Computed values

crystal  space group  functional  result
NaSbBr4  C2  r2SCAN+rVV10  energy above the convex hull 28 meV/atom; E_coh 2.66 eV atom⁻¹; density 4.06 g/cm^3; SOC-corrected formation energy -1.007 eV atom⁻¹
LaIrGeO  P4/nmm  r²SCAN  lanthanum 5d occupation number per atom 1.4; occupied La 5d band centre relative to E_F -3.89 eV; lanthanum 4f occupation number per atom 0.2; occupied La 4f band centre relative to E_F -3.07 eV; iridium 5d occupation number per atom 8.1; occupied Ir 5d band centre relative to E_F -2.69 eV
MoSe2  P-6m2  r2SCAN with spin–orbit coupling  valence-band spin-splitting energy 0.00 meV; conduction-band spin splitting Δ_c 5 meV
CaHgSi  Cmcm  r²SCAN  average QTAIM charge of Ca 1.38 e; average QTAIM charge of Hg -0.48 e; average QTAIM charge of Si -0.90 e
C5H5CoN7O2  P21/c  r2SCAN+rVV10  m_h* at 17° from [101] 16 mₑ; hole eff. mass (b direction) 19 mₑ; m_h* at 18° from [10−1] 44 mₑ
Sn3As2Te6  P-3  r2SCAN+rVV10  density of states at the Fermi level with spin-orbit coupling 0.08 per eV per atom
Y4MgAg2Au  R-3m  r²SCAN  DOS at the Fermi level 0.72 per eV per atom
CaAu3AlSn  C2/c  r²SCAN  density of states at the Fermi level with spin-orbit coupling 0.30 per eV per atom
Ag5Br4F2  C2/m  r2SCAN+rVV10  maximum ρλ over the transport axes 169 ×10⁻¹⁶ Ω m²
Ba2MnPt4Sn3  P-4m2  r²SCAN  largest on-site spin moment (sphere-integrated) 4.22 Bohr magnetons
AlTi7N8  Fm-3m  r²SCAN  avg. Bader vol. (Al) 3.4 Å3; avg. Bader vol. (Ti) 7.7 Å3; avg. Bader vol. (N) 11.6 Å3
Zn4P6ON12  I-43m  r²SCAN  nitrogen 2p occupation number per atom 4.5; normalized first moment of the occupied N 2p projected density of states about the VBM -3.62 eV
CoGa2Br6Cl2  C2/m  r2SCAN+U+rVV10  avg. Bader vol. (Co) 11.4 Å3; avg. Bader vol. (Ga) 12.3 Å3; avg. Bader vol. (Br) 37.0 Å3; avg. Bader vol. (Cl) 30.5 Å3
TlLaTiS4  P21/m  r2SCAN+rVV10  avg. Bader vol. (Tl) 31.2 Å3; avg. Bader vol. (La) 21.2 Å3; avg. Bader vol. (Ti) 9.8 Å3; avg. Bader vol. (S) 30.9 Å3
TiTaNb2  F-43m  r²SCAN  net magnetization 0.32 μ_B/atom
Ba2Pd6GeBi  C2/m  r²SCAN  germanium 4p occupation number per atom 3.0; occupied Ge 4p band centre relative to E_F -3.28 eV; bismuth 6s occupation number per atom 1.7; occupied Bi 6s band centre relative to E_F -11.46 eV; bismuth 6p occupation number per atom 3.8; occupied Bi 6p band centre relative to E_F -2.93 eV